Computed values

With r²SCAN, we obtain for Mg₂HgZnSe₃S in Cm, monoclinic (at p = 3 GPa) a hole effective mass (harmonic mean over directions) of 0.391 m_0.